K2Cu2HfTe4 (P42/mcm) by DFT-r2SCAN -> rigidity modulus 12 GPa, elastic modulus 32 GPa
Ba₄GeTe₂ (Pbam) by r2SCAN+rVV10 -> rigidity modulus 13 GPa, elastic modulus 34 GPa
ScSbO₃ (R3m) by DFT-r2SCAN -> rigidity modulus 36 GPa, elastic modulus 95 GPa
KLa₃Hf₄Sb₂Te₂O₂₄ (P3̄) by DFT-r2SCAN -> rigidity modulus 42 GPa, elastic modulus 109 GPa